| formula | system | functional | remark | lower limit of the base-10 logarithm of the rate of uptake on TiN(100) relative to that on Al2O3 at 250 °C | lower limit of the base-10 logarithm of the rate of uptake on TiN(100) relative to that on Al2O3 at 350 °C | upper estimate of the log10 relative uptake rate, TiN (100) versus Al2O3, at 250 °C | upper estimate of the log10 relative uptake rate, TiN (100) versus Al2O3, at 350 °C |
|---|---|---|---|---|---|---|---|
| bare TiN(100) versus amorphous Al2O3 with 7.2 OH per nm² | initial uptake of bis(ethylbenzene)molybdenum after the inhibitor 3-hexyne (100 Pa; a layer with a one-molecule gap in each cell wherever it stays), under 10 Pa of precursor | transition-state theory on rev-vdW-DF2//r2SCAN+rVV10 (no better than guessing on published processes) | this method missed its lab check on sticking probabilities; first steps on ideal surfaces, not a film's selectivity; one patch of a glass that a learned potential made; the limits are for a further step that takes 1 s or no time; the slab has a lower form; this approach missed its lab check on selectivity; uptake on Al2O3 may be too low; uptake on TiN(100) is rough | 3.9 | -0.5 | 7.3 | 4.5 |